tetragonal GdZr6MoO16 in I422, No. 97 | DFT-r2SCAN | net magnetization 0.00 T | energy advantage of parallel spin alignment over the best alternative arrangement -1 meV per magnetic atom
tetragonal CoNi2OsRh2IrPt3 in P4mm, No. 99 | DFT-r2SCAN (remark: the magnetic order is undecided) | net magnetization 0.00 T | absolute spin polarisation at the Fermi level 0.00 % | energy advantage of parallel spin alignment over the best alternative arrangement -1.4 meV per magnetic atom
VO2(B) in C2/m, No. 12 | DFT-r2SCAN | net magnetization 0.34 T | energy advantage of parallel spin alignment over the best alternative arrangement 10 meV per magnetic atom
monoclinic Bi4Te5 in C2/m, No. 12 | r2SCAN+rVV10 | net magnetization 0.00 T | energy advantage of parallel spin alignment over the best alternative arrangement -16 meV per magnetic atom
triclinic Mn6VSi11O30 in P1, No. 1 | r2SCAN+U (remark: the magnetic order is undecided) | net magnetization 0.27 T | energy advantage of parallel spin alignment over the best alternative arrangement -2 meV per magnetic atom
triclinic Gd16MnSi7O40 in P1, No. 1 | DFT-r2SCAN (remark: the magnetic order is undecided) | net magnetization 0.43 T